Simulation summary

compound	symmetry	theory	remark	bulk modulus [GPa]
MgCd$_{2}$Zn$_{3}$S$_{6}$	P3m1, No. 156	PBEsol	-	67
Zn$_{2}$SiO$_{4}$	Cmmm, No. 65	SevenNet-0 (machine-learned potential)	-	161
TaV$_{2}$N$_{3}$	P4/mmm, No. 123	r²SCAN	-	287
AgAlTeSe	I2$_{1}$2$_{1}$2$_{1}$, No. 24	PBEsol	-	54
Sr4AgAu3P2Sb2	Imm2	PBEsol	-	60
MoRh$_{2}$Al	P4/mmm, No. 123	PBEsol	-	252
In$_{4}$GaP$_{3}$Bi$_{2}$	Imm2, No. 44	PET-OMat-S (machine-learned potential)	-	44
As2OSeS	P1	SevenNet-0+D3(BJ) (machine-learned potential)	-	18
Au$_{3}$Al$_{2}$	I4/mmm, No. 139	PET-OMAD-S (machine-learned potential)	-	131
Y3Cu2Ag	P4/mmm	PET-MAD-S 1.6 (machine-learned potential)	-	69
WMoRuNi	Pmmm	PBEsol	-	297
Ta2CoIr3	R-3m	PBEsol	-	313
Sr$_{2}$Zn$_{4}$AlGaGe$_{2}$	Amm2, No. 38	PBEsol	doubtful: it relaxed to a cell whose proportions differ from the given one's by over 8%	63
ordered Rb$_{0.2}$K$_{0.8}$F	C2/m, No. 12	HSE06	-	30
Cr$_{5}$Ta	P6/mmm, No. 191	r²SCAN	-	243
Sr$_{2}$CdO$_{3}$	I4/mmm, No. 139	LDA	-	116